Computed values

Calculations on gaseous Si(CH3)3(OC(CH3)(CHC(CH3)(O))) (partial pressure 10 Pa in 100 Pa of N₂) with unimolecular rate theory on ωB97M(2)//PBE0-D3(BJ) (remark: the same calculation in ωB97M-V missed its lab check on main-group rates; faster routes may be missing) yield a decadic logarithm of the maximum total rate coefficient for single-step unimolecular decomposition in s⁻¹ at 100 °C of -29.2, a decadic logarithm of the maximum total rate coefficient for single-step unimolecular decomposition in s⁻¹ at 200 °C of -19.9, a decadic logarithm of the maximum total rate coefficient for single-step unimolecular decomposition in s⁻¹ at 300 °C of -13.2, a decadic logarithm of the maximum total rate coefficient for single-step unimolecular decomposition in s⁻¹ at 400 °C of -8.4 and a lower bound on the temperature at which the total one-step unimolecular decomposition rate reaches 0.01 s⁻¹ of 605 °C. With unimolecular rate theory on ωB97M(2)//PBE0-D3(BJ), we obtain for gaseous SiBr2I2 (partial pressure 10 Pa in 100 Pa of N₂) (remark: the same calculation in ωB97M-V missed its lab check on main-group rates) a decadic logarithm of the maximum total rate coefficient for single-step unimolecular decomposition in s⁻¹ at 100 °C of -23.2, a decadic logarithm of the maximum total rate coefficient for single-step unimolecular decomposition in s⁻¹ at 200 °C of -15.3, a decadic logarithm of the maximum total rate coefficient for single-step unimolecular decomposition in s⁻¹ at 300 °C of -10.3, a decadic logarithm of the maximum total rate coefficient for single-step unimolecular decomposition in s⁻¹ at 400 °C of -6.9 and a lower bound on the temperature at which the total one-step unimolecular decomposition rate reaches 0.01 s⁻¹ of 640 °C. Calculations on gaseous CH3CHCO (10 Pa in 100 Pa of N2) with unimolecular rate theory on r2SCAN-D4//PBE0-D3(BJ) (remark: the same calculation in ωB97M-V missed its lab check on main-group rates; faster routes may be missing; the fastest channel needs a change of spin, so may be far slower) yield a decadic logarithm of the maximum total rate coefficient for single-step unimolecular decomposition in s⁻¹ at 100 °C of -26.1, a decadic logarithm of the maximum total rate coefficient for single-step unimolecular decomposition in s⁻¹ at 200 °C of -17.1, a decadic logarithm of the maximum total rate coefficient for single-step unimolecular decomposition in s⁻¹ at 300 °C of -11.4, a decadic logarithm of the maximum total rate coefficient for single-step unimolecular decomposition in s⁻¹ at 400 °C of -7.5 and a lower bound on the temperature at which the total one-step unimolecular decomposition rate reaches 0.01 s⁻¹ of 630 °C. With unimolecular rate theory on r2SCAN-D4//PBE0-D3(BJ), we obtain for gaseous Ru(acac)2(CO)2 (10 Pa in 100 Pa of N2, acac: acetylacetonate) (remark: the same calculation in ωB97M-V missed its lab check on main-group rates) a decadic logarithm of the maximum total rate coefficient for single-step unimolecular decomposition in s⁻¹ at 100 °C of -9.7, a decadic logarithm of the maximum total rate coefficient for single-step unimolecular decomposition in s⁻¹ at 200 °C of -3.8, a decadic logarithm of the maximum total rate coefficient for single-step unimolecular decomposition in s⁻¹ at 300 °C of 0.0, a decadic logarithm of the maximum total rate coefficient for single-step unimolecular decomposition in s⁻¹ at 400 °C of 2.7 and a lower bound on the temperature at which the total one-step unimolecular decomposition rate reaches 0.01 s⁻¹ of 245 °C. With unimolecular rate theory on ωB97M-V//PBE0-D3(BJ), we obtain for gaseous CH3CH2NHCH3 (10 Pa in 100 Pa of N2) (remark: this method missed its lab check on main-group rates) a decadic logarithm of the maximum total rate coefficient for single-step unimolecular decomposition in s⁻¹ at 100 °C of -25.6, a decadic logarithm of the maximum total rate coefficient for single-step unimolecular decomposition in s⁻¹ at 200 °C of -17.3, a decadic logarithm of the maximum total rate coefficient for single-step unimolecular decomposition in s⁻¹ at 300 °C of -11.6, a decadic logarithm of the maximum total rate coefficient for single-step unimolecular decomposition in s⁻¹ at 400 °C of -7.2 and a lower bound on the temperature at which the total one-step unimolecular decomposition rate reaches 0.01 s⁻¹ of 565 °C. Calculations on gaseous Mo(PF3)6 (partial pressure 10 Pa in 100 Pa of N₂) with unimolecular rate theory on ωB97M(2)//PBE0-D3(BJ) (remark: the same calculation in ωB97M-V missed its lab check on main-group rates) yield a decadic logarithm of the maximum total rate coefficient for single-step unimolecular decomposition in s⁻¹ at 100 °C of -5.8, a decadic logarithm of the maximum total rate coefficient for single-step unimolecular decomposition in s⁻¹ at 200 °C of -0.1, a decadic logarithm of the maximum total rate coefficient for single-step unimolecular decomposition in s⁻¹ at 300 °C of 3.6, a decadic logarithm of the maximum total rate coefficient for single-step unimolecular decomposition in s⁻¹ at 400 °C of 6.1 and a lower bound on the temperature at which the total one-step unimolecular decomposition rate reaches 0.01 s⁻¹ of 160 °C. With unimolecular rate theory on r2SCAN-D4//PBE0-D3(BJ), we obtain for gaseous CH3CHO (10 Pa in 100 Pa of N2) (remark: the same calculation in ωB97M-V missed its lab check on main-group rates; faster routes may be missing) a decadic logarithm of the maximum total rate coefficient for single-step unimolecular decomposition in s⁻¹ at 100 °C of -29.6, a decadic logarithm of the maximum total rate coefficient for single-step unimolecular decomposition in s⁻¹ at 200 °C of -20.2, a decadic logarithm of the maximum total rate coefficient for single-step unimolecular decomposition in s⁻¹ at 300 °C of -14.1, a decadic logarithm of the maximum total rate coefficient for single-step unimolecular decomposition in s⁻¹ at 400 °C of -9.9 and a lower bound on the temperature at which the total one-step unimolecular decomposition rate reaches 0.01 s⁻¹ of 745 °C. With unimolecular rate theory on r2SCAN-D4//PBE0-D3(BJ), we obtain for gaseous cyclo[CH(SiI3)CHCHCHCH] (partial pressure 10 Pa in 100 Pa of N₂) (remark: the same calculation in ωB97M-V missed its lab check on main-group rates; faster routes may be missing) a decadic logarithm of the maximum total rate coefficient for single-step unimolecular decomposition in s⁻¹ at 100 °C of -14.5, a decadic logarithm of the maximum total rate coefficient for single-step unimolecular decomposition in s⁻¹ at 200 °C of -7.1, a decadic logarithm of the maximum total rate coefficient for single-step unimolecular decomposition in s⁻¹ at 300 °C of -2.4, a decadic logarithm of the maximum total rate coefficient for single-step unimolecular decomposition in s⁻¹ at 400 °C of 0.9 and a lower bound on the temperature at which the total one-step unimolecular decomposition rate reaches 0.01 s⁻¹ of 310 °C. With unimolecular rate theory on PBE0-D3(BJ), we obtain for gaseous Al(CH3)Cl2 (partial pressure 10 Pa in 100 Pa of N₂) (remark: the same calculation in ωB97M-V missed its lab check on main-group rates) a decadic logarithm of the maximum total rate coefficient for single-step unimolecular decomposition in s⁻¹ at 100 °C of -29.1, a decadic logarithm of the maximum total rate coefficient for single-step unimolecular decomposition in s⁻¹ at 200 °C of -19.4, a decadic logarithm of the maximum total rate coefficient for single-step unimolecular decomposition in s⁻¹ at 300 °C of -13.2, a decadic logarithm of the maximum total rate coefficient for single-step unimolecular decomposition in s⁻¹ at 400 °C of -9.0 and a lower bound on the temperature at which the total one-step unimolecular decomposition rate reaches 0.01 s⁻¹ of 700 °C. With unimolecular rate theory on PBE0-D3(BJ), we obtain for gaseous O2 (partial pressure 10 Pa in 100 Pa of N₂) (remark: the same calculation in ωB97M-V missed its lab check on main-group rates) a decadic logarithm of the maximum total rate coefficient for single-step unimolecular decomposition in s⁻¹ at 100 °C of -64.1, a decadic logarithm of the maximum total rate coefficient for single-step unimolecular decomposition in s⁻¹ at 200 °C of -49.1, a decadic logarithm of the maximum total rate coefficient for single-step unimolecular decomposition in s⁻¹ at 300 °C of -39.3 and a decadic logarithm of the maximum total rate coefficient for single-step unimolecular decomposition in s⁻¹ at 400 °C of -32.5. Calculations on gaseous chd (10 Pa in 100 Pa of N2, chd: 1,3-cyclohexadiene) with unimolecular rate theory on PBE0-D3(BJ) (remark: the same calculation in ωB97M-V missed its lab check on main-group rates; faster routes may be missing) yield a decadic logarithm of the maximum total rate coefficient for single-step unimolecular decomposition in s⁻¹ at 100 °C of -24.5, a decadic logarithm of the maximum total rate coefficient for single-step unimolecular decomposition in s⁻¹ at 200 °C of -15.8, a decadic logarithm of the maximum total rate coefficient for single-step unimolecular decomposition in s⁻¹ at 300 °C of -10.2, a decadic logarithm of the maximum total rate coefficient for single-step unimolecular decomposition in s⁻¹ at 400 °C of -6.2 and a lower bound on the temperature at which the total one-step unimolecular decomposition rate reaches 0.01 s⁻¹ of 550 °C. Calculations on gaseous ZnBr2 (partial pressure 10 Pa in 100 Pa of N₂) with unimolecular rate theory on PBE0-D3(BJ) (remark: the same calculation in ωB97M-V missed its lab check on main-group rates) yield a decadic logarithm of the maximum total rate coefficient for single-step unimolecular decomposition in s⁻¹ at 100 °C of -39.4, a decadic logarithm of the maximum total rate coefficient for single-step unimolecular decomposition in s⁻¹ at 200 °C of -28.8, a decadic logarithm of the maximum total rate coefficient for single-step unimolecular decomposition in s⁻¹ at 300 °C of -22.0 and a decadic logarithm of the maximum total rate coefficient for single-step unimolecular decomposition in s⁻¹ at 400 °C of -17.2. With unimolecular rate theory on ωB97M-V//PBE0-D3(BJ), we obtain for gaseous WOF4 (partial pressure 10 Pa in 100 Pa of N₂) (remark: this method missed its lab check on main-group rates) a decadic logarithm of the maximum total rate coefficient for single-step unimolecular decomposition in s⁻¹ at 100 °C of -55.3, a decadic logarithm of the maximum total rate coefficient for single-step unimolecular decomposition in s⁻¹ at 200 °C of -39.7, a decadic logarithm of the maximum total rate coefficient for single-step unimolecular decomposition in s⁻¹ at 300 °C of -29.6 and a decadic logarithm of the maximum total rate coefficient for single-step unimolecular decomposition in s⁻¹ at 400 °C of -22.5. With unimolecular rate theory on r2SCAN-D4//PBE0-D3(BJ), we obtain for gaseous MoBr4 (partial pressure 10 Pa in 100 Pa of N₂) (remark: the same calculation in ωB97M-V missed its lab check on main-group rates) a decadic logarithm of the maximum total rate coefficient for single-step unimolecular decomposition in s⁻¹ at 100 °C of -25.2, a decadic logarithm of the maximum total rate coefficient for single-step unimolecular decomposition in s⁻¹ at 200 °C of -16.7, a decadic logarithm of the maximum total rate coefficient for single-step unimolecular decomposition in s⁻¹ at 300 °C of -11.4, a decadic logarithm of the maximum total rate coefficient for single-step unimolecular decomposition in s⁻¹ at 400 °C of -7.8 and a lower bound on the temperature at which the total one-step unimolecular decomposition rate reaches 0.01 s⁻¹ of 680 °C. Calculations on gaseous CH2CHCHO (partial pressure 10 Pa in 100 Pa of N₂) with unimolecular rate theory on r2SCAN-D4//PBE0-D3(BJ) (remark: the same calculation in ωB97M-V missed its lab check on main-group rates; faster routes may be missing) yield a decadic logarithm of the maximum total rate coefficient for single-step unimolecular decomposition in s⁻¹ at 100 °C of -30.8, a decadic logarithm of the maximum total rate coefficient for single-step unimolecular decomposition in s⁻¹ at 200 °C of -20.7, a decadic logarithm of the maximum total rate coefficient for single-step unimolecular decomposition in s⁻¹ at 300 °C of -14.1, a decadic logarithm of the maximum total rate coefficient for single-step unimolecular decomposition in s⁻¹ at 400 °C of -9.6 and a lower bound on the temperature at which the total one-step unimolecular decomposition rate reaches 0.01 s⁻¹ of 705 °C. With unimolecular rate theory on r2SCAN-D4//PBE0-D3(BJ), we obtain for gaseous CF2O (10 Pa in 100 Pa of N2) (remark: the same calculation in ωB97M-V missed its lab check on main-group rates) a decadic logarithm of the maximum total rate coefficient for single-step unimolecular decomposition in s⁻¹ at 100 °C of -56.8, a decadic logarithm of the maximum total rate coefficient for single-step unimolecular decomposition in s⁻¹ at 200 °C of -42.2, a decadic logarithm of the maximum total rate coefficient for single-step unimolecular decomposition in s⁻¹ at 300 °C of -32.7 and a decadic logarithm of the maximum total rate coefficient for single-step unimolecular decomposition in s⁻¹ at 400 °C of -26.1.